Calculated properties

1. Au3Cu12Zn11Ag [Fmm2]: GGA-PBEsol (remark: doubtful) density of states N(E) averaged over approximately E_F ± 0.4 eV 0.301 states/eV per atom
2. kotulskite (palladium monotelluride) [P63/mmc, #194], Na incorporated on the Pd sublattice, 1 in 16: HSE06 density of states N(E) averaged over approximately E_F ± 0.4 eV 0.421 states/eV per atom
3. Hf2ZnIn, (110)-cut slab, about 8 Å thick, with Mg for the outermost In: GGA-PBEsol density of states N(E) averaged over approximately E_F ± 0.2 eV 0.984 states/eV per atom
4. cubic gallium nitride, Sc incorporated on the Ga sublattice, 1 in 16: r²SCAN calculated width of the largest electronic gap close to E_F 2.308 eV, calculated energy of the lowest unoccupied state relative to the highest occupied state 2.308 eV [experiment: undoped GaN (zincblende, F-43m): band gap 3.24 eV (300 K, direct)]
5. Mg2AgAlTe4 [I-42m, #121], Zn incorporated on the Al sublattice, 1 in 5: SCAN+rVV10 (remark: doubtful: it includes the strain energy of another functional's geometry) substitution energy 1.29 eV
6. Mg3Cd4S6Se [Cm, #8], Bi incorporated on the S sublattice (site 2 of 6), 1 in 12: GGA-PBEsol (remark: doubtful: it relaxed to a cell whose proportions differ from the given one's by over 8%) substitution energy 3.92 eV
7. ZrCu9Zn2 [C2/m, #12], neutral Zr on the Zn site, 36-atom cell, from the pure elements: vdW-DF3-opt1 (remark: doubtful: it includes the strain energy of another functional's geometry) formation energy E_f -1.21 eV
8. PdTl2Cl6 [Fm-3m, #225], Sn incorporated on the Tl sublattice, 1 in 8: GGA-PBEsol (remark: doubtful: the result may have an error that comes from the set-up or the analysis) average of the 12 shortest interatomic distances from the doping site 3.328 angstrom